Calculated properties

DFT-PBE gives NbVLi2O6 in R3, No. 146 (remark: doubtful) a hole eff. mass (directional harmonic avg.) of 2.908 m₀.

DFT-PBEsol predicts that ordered Rb0.5Li0.5F in C2/c, No. 15 ([100] axis strained uniaxially by +0.8%) has a m_e* of 0.54 m₀.

PET-MAD-S 1.6 (machine-learned potential) predicts that ordered Si0.5Ge0.5 in Pmma, No. 51 ([001] axis strained uniaxially by -2.4%) has a volume per atom of 21.2 Å³/atom.

DFT-r2SCAN predicts that Na2K2H4SeS3 in Cm, No. 8 has a hole eff. mass (directional harmonic avg.) of 0.959 m₀.